Simulation summary

- Sr4RhBr5 [C2/m]: r2SCAN+rVV10 shifted to the HSE06 gap calculated absorption edge offset above Eg 0.00 eV, threshold energy for direct absorption of 10 per micrometer 1.41 eV, theoretical maximum power conversion efficiency of a 0.5 μm thick solar cell from direct absorption 33.6 %
- monoclinic TbS₂ [P2₁/c]: r2SCAN shifted to the HSE06 gap (remark: 4f levels left out) calculated absorption edge offset above Eg 1.62 eV, threshold energy for direct absorption of 10 per micrometer 2.81 eV, direct optical absorption coefficient α at λ = 589 nm 0.064 per μm, theoretical maximum power conversion efficiency of a 0.5 μm thick solar cell from direct absorption 3.9 %